DFT results

According to HSE06 on r2SCAN geometries, an In atom (bonded to 6 O at 2.07 to 2.62 Å) in amorphous InGaZnO4 (cooled at 270 K/ps) (defect-free, quenched sample 4) (remark: such values missed their lab check, which had only other elements; a learned potential made the glass) has a ¹¹⁵In NQCC (C_Q) of 304 MHz.